Calculated properties

gas-phase silylation reaction Ru(CH2CHCH2)2(cod) + Si2H6 ⟶ Ru(CH2CHCH2)(SiH3)(cod) + SiH3CH2CHCH2, cod: 1,5-cyclooctadiene
functional: ωB97X-D3(BJ)
r_Ru–Si (new bond in product 1): 2.30 Å
BO_Mayer(Ru–Si) of the new bond in product 1: 1.05
Hirshfeld charge q(Ru) in the first product: 0.31 e
length of the new silicon–carbon bond in the second reaction product: 1.88 Å
MBO of the newly formed Si–C bond in product 2: 1.03
Hirshfeld atomic charge of Si in the second reaction product: 0.31 e